Calculated properties

1. Cu(111) with 4.6 Br per nm² on its terrace, etch step *CuBr + *Br → CuBr2(g) (the Cu is an adatom, and takes Br from the terrace), 0.88 nm² cell: r2SCAN+rVV10 (remark: the saddle may be that of another motion) Bader charge of the reacting Br atom at the transition state -0.44 e